Compound, System, Theory, Remark, Result
bare W(110), "reaction [C6H5N]H* + Y(MeCp)3 → [C6H5N]Y(MeCp)2* + MeCpH (Y(MeCp)3 = tris(methylcyclopentadienyl)yttrium) at a full inhibitor layer of aniline (bound by aniline → C6H6N* + ½ H2; 2.7 per nm²), 1.48 nm² cell", r²SCAN+rVV10, not checked against measurements, transition-state energy (relative to the separated reactants) 0.91 eV; activation barrier (from the adsorbed state) 2.00 eV; reaction energy (from the separated reactants to the adsorbed products) 0.06 eV; reaction energy (from the separated reactants to the separated products) 0.84 eV
a-HfO2 slab with 6.7 surface OH per nm², "reaction O-H* + Hf(NEtMe)4 → O-Hf(NEtMe)3* + HNEtMe (Hf(NEtMe)4 = tetrakis(ethylmethylamido)hafnium) at a full inhibitor layer of ethanol (bound by EtOH + OH* → C2H5O* + H2O; 5.9 per nm²), supercell area of 1.19 nm²", rev-vdW-DF2//r²SCAN+rVV10, "not checked against measurements; a lower path may exist; from a constrained structure, not a true saddle; one patch of a glass that a learned potential made", "transition-state energy (relative to the separated reactants) 4.80 eV; shift of the transition-state energy by the inhibitor (inhibited less uninhibited surface, each at its best site) 6.55 eV"
bare ruthenium(0001), "reaction Ru(acac)3 → C15H20O6Ru* + H* (by C-H scission; Ru(acac)3 = tris(acetylacetonato)ruthenium) at a full inhibitor layer of butanethiol (bound by BuSH → C4H9S* + ½ H2; 5.7 per nm²), supercell area of 1.57 nm²", rev-vdW-DF2//r²SCAN+rVV10, "not checked against measurements; a surface atom is drawn up, over an unknown barrier; from a constrained structure, not a true saddle", "transition-state energy (relative to the separated reactants) 3.71 eV; activation barrier (from the adsorbed state) 4.41 eV; shift of the transition-state energy by the inhibitor (inhibited less uninhibited surface, each at its best site) 6.61 eV"
a-SiO2 slab with 4.1 surface OH per nm², "reaction O-H* + Ru(EtCp)2 → O-Ru(EtCp)* + EtCpH (Ru(EtCp)2 = bis(ethylcyclopentadienyl)ruthenium) at a full inhibitor layer of (dimethylamino)dimethyl(octyl)silane (bound by SiMe2(nOct)(NMe2) + H* → SiC10H23* + C2H7N; 2.8 per nm²), supercell area of 1.45 nm²", HSE06-D3(BJ)//r²SCAN+rVV10, "not checked against measurements; from a constrained structure, not a true saddle; one patch of a glass that a learned potential made; the slab has a lower form", transition-state energy (relative to the separated reactants) 6.99 eV; activation barrier (from the adsorbed state) 8.07 eV
bare molybdenum(110), "reaction MoCl5 → MoCl4* + Cl* at a full inhibitor layer of FC6H4NH2 (bound by FC6H4NH2 → C6H5NF* + ½ H2; 2.6 per nm²), supercell area of 1.54 nm²", rev-vdW-DF2//r²SCAN+rVV10, "not checked against measurements; from a constrained structure, not a true saddle; the inhibitors move aside, over an unknown barrier", transition-state energy (relative to the separated reactants) -1.88 eV
bare copper(111), "reaction [C5H7O2]* + Ru(chd)(CO)3 → [C5H7O2]Ru(chd)(CO)2* + CO (Ru(chd)(CO)3 = tricarbonyl(1,3-cyclohexadiene)ruthenium) at a full inhibitor layer of acetylacetone (enol) (bound by Hacac → C5H7O2* + ½ H2; 2.7 per nm²), supercell area of 1.48 nm²", rev-vdW-DF2//r²SCAN+rVV10, "not checked against measurements; a structure isn't fully relaxed; from a constrained structure, not a true saddle", transition-state energy (relative to the separated reactants) 1.86 eV; activation barrier (from the adsorbed state) 2.01 eV
pristine (100) surface of TiN, "reaction Ru(EtCp)2 → C14H17Ru* + H* (by C-H scission, on the surface's metal atoms; Ru(EtCp)2 = bis(ethylcyclopentadienyl)ruthenium) at a full inhibitor layer of diethyl disulfide (bound by Et2S2 → 2 C2H5S*; 2.8 per nm²), supercell area of 1.78 nm²", optB88-vdW//r²SCAN+rVV10, "not checked against measurements; from a constrained structure, not a true saddle; its electronic state is in doubt", "transition-state energy (relative to the separated reactants) 2.12 eV; activation barrier (from the adsorbed state) 2.95 eV; shift of the transition-state energy by the inhibitor (inhibited less uninhibited surface, each at its best site) 1.91 eV"